Computed values

Calculations on BeCd2ZnTe4 (R3m, no. 160) with PET-MAD-S 1.6 (machine-learned potential) yield a lowest zone-center optical phonon frequency (negative if imaginary) of 25.24 cm⁻¹.
With hybrid DFT (HSE06), we obtain for CaAgIn2 (R3m) a lowest zone-center optical phonon frequency (negative if imaginary) of 57.80 cm⁻¹.